According to r²SCAN, cadmium zinc beryllium oxide (CdZnBe<sub>2</sub>O<sub>4</sub>) (Pc) has an E<sub>f</sub> of -2.14 eV atom⁻¹.
According to r²SCAN+rVV10, the (010) surface plane of intermetallic PtAg<sub>2</sub> (Immm) has a WF of 4.42 eV.
At the r²SCAN level, mercury gallium sulfide (Hg<sub>3</sub>Ga<sub>2</sub>S<sub>6</sub>) (P3<sub>1</sub>) (spin-unpolarized) shows an E<sub>f</sub> of -0.49 eV atom⁻¹.
At the r²SCAN+rVV10 level, strontium thorium ruthenium sulfide (SrTh<sub>3</sub>RuS<sub>3</sub>) (P4/mmm) shows a cell volume per atom of 24.4 Å³ per atom.